Computed values

We ran HSE06 hybrid DFT on an O vacancy near the interface of amorphous Al2O3 on β-Ga2O3(-201) (5.4 Å into the amorphous Al2O3 from interface 2, at a site bonded to 3 Al) (remark: one site in one model) and found that its net spin magnetic moment in charge state +1 is 1 Bohr magnetons, its R_min(Al-Al) across the vacancy (charge +1) is 3.29 Å and its highest Hirshfeld atomic spin density, on Al, q = +1 is 0.56 Bohr magnetons.
When Cu substituting for Ni at the Σ3 (111)[1-10] symmetric tilt grain boundary in NiAl with the CsCl structure (solute concentration at the boundary of 1 atom/0.57 nm²) is calculated with DFT (PBEsol) (remark: not checked against measurements), the E_seg at the most stable segregation site, relative to a substitutional site in bulk NiAl (negative if bound) is -0.21 eV.
When the gas-phase ligand-exchange TS for Pt(CH2CHCH2)2 + Al(CH3)3 → Pt(CH2CHCH2)(CH3) + Al(CH2CHCH2)(CH3)2 (via the spin-singlet route) is calculated with ωB97X-D3(BJ), the Al···C separation in the nascent bond is 2.27 Å and the Mayer bond order (MBO) of the Al–C bond being formed is 0.55.
We ran ωB97M(2) with measured sublimation enthalpies and rev-vdW-DF2's formation energy of the solid on the reaction NbH3Cp2(g) + 4 SiH2Cl2(g) → NbSi2(s) + 2 SiCl2(g) + 5 C2H2(g) + 7/2 H2(g) + 4 HCl(g) (remark: the same calculation in ωB97M-V missed its lab check) and found that its enthalpy of reaction at 298 K is 14.76 eV.